{"formula": "BaMgO₂", "sg": "P4/nmm", "xc": "DFT (r2SCAN)", "energy separation between the two highest valence bands [eV]": 0.00}
{"formula": "Zr2ON2", "sg": "P1", "xc": "DFT (r2SCAN)", "energy separation between the two highest valence bands [eV]": 0.01}
{"formula": "AlGeSe₃", "sg": "P3̄1m", "xc": "r2SCAN+rVV10", "energy separation between the two highest valence bands [eV]": 0.33}
{"formula": "ScGaO₃", "sg": "P6₃/mmc", "xc": "DFT (r2SCAN)", "energy separation between the two highest valence bands [eV]": 0.40}
{"formula": "Ag2PdP2O7", "sg": "C2/c", "xc": "DFT (r2SCAN)", "energy separation between the two highest valence bands [eV]": 0.13}
{"formula": "Cs₃Tb₂YSe₆", "sg": "C2/m", "xc": "r2SCAN+rVV10", "energy separation between the two highest valence bands [eV]": 0.00}
{"formula": "C12H18N2Zn", "sg": "P-1", "xc": "r2SCAN+rVV10", "energy separation between the two highest valence bands [eV]": 0.06}
{"formula": "SrGaAlSe₄", "sg": "P4/nbm", "xc": "r2SCAN+rVV10", "energy separation between the two highest valence bands [eV]": 0.00}
{"formula": "MgGaAlTeSe₃", "sg": "P1", "xc": "r2SCAN+rVV10", "energy separation between the two highest valence bands [eV]": 0.13}
{"formula": "Rb₃CaPb₂Br₉", "sg": "P3̄m1", "xc": "r2SCAN+rVV10", "energy separation between the two highest valence bands [eV]": 0.93}
{"formula": "cadmium borohydride", "sg": "P4₂nm", "xc": "DFT (r2SCAN)", "energy separation between the two highest valence bands [eV]": 0.00}
{"formula": "Na₂HAsO₄", "sg": "P2₁", "xc": "DFT (r2SCAN)", "energy separation between the two highest valence bands [eV]": 0.02}